Task: estimate the r2SCAN result for Rb3Tl3SnO8 (space group R-3m).
Answer: m$_{h}$* (ab plane) 1.7 mₑ and m$_{h}$* (∥ c) 5.2 mₑ

Q: What does r²SCAN+rVV10 give for triclinic C$_{6}$H$_{14}$Cl$_{3}$N$_{2}$NaO$_{8}$ (space group #2)?
A: The second-order elastic constant C$_{11}$ is 36.9 GPa, the second-order elastic constant C$_{12}$ is 11.6 GPa, the second-order elastic constant C$_{13}$ is 8.7 GPa, the second-order elastic constant C$_{22}$ is 52.5 GPa, the second-order elastic constant C$_{23}$ is 12.0 GPa and the second-order elastic constant C$_{33}$ is 35.4 GPa.